Ag2 Ba1 S1 Se3 Sn1 (P1, No. 1), Sn-119 Moessbauer spectrometry / r²SCAN+rVV10 / Sn Mössbauer isomer shift with respect to CaSnO₃ or SnO₂: 1.53 mm/s / QS(Sn): 0.12 mm/s / principal EFG component V_zz at the Sn site: -1.41 ×10²¹ V/m² / η_Q(Sn): 0.33
Au1 La1 Sn1 (P6₃mc, No. 186), Sn-119 Moessbauer spectrometry / r2SCAN meta-GGA / Sn Mössbauer isomer shift with respect to CaSnO₃ or SnO₂: 1.84 mm/s / QS(Sn): -0.19 mm/s / principal EFG component V_zz at the Sn site: 2.30 ×10²¹ V/m² / η_Q(Sn): 0.00